Computed values

r2SCAN run on amorphous phase of In-Ga-Zn-O with 10:1:1 cation stoichiometry, In atom (bonded to 5 O; to 6 O without the defect; 3.17 Å from the defect) at an O vacancy (charge +2; the missing O was bonded to 3 In; nearest metals In at 2.3 Å, In at 2.3 Å, In at 2.5 Å, In at 3.1 Å and In at 3.2 Å) (remark: not checked against measurements; a learned potential made the glass; without the cell's charged background, about 0.2 eV higher per unit of positive charge; with the core hole its sign may differ) finished: initial-state In 1s core-level binding energy shift relative to the In average in the defect-free film = -0.11 eV, In 1s binding energy shift in the initial-state approximation, relative to the same atom without the defect = -0.12 eV